Task: estimate the HSE06 result for tetragonal Ra2TiTaO6 (radium titanium tantalum oxide) (I4/mmm).
Answer: calculated band gap 1.77 eV

Task: estimate the HSE06 result for orthorhombic C10H14N4O4S (Fdd2).
Answer: calculated band gap 4.08 eV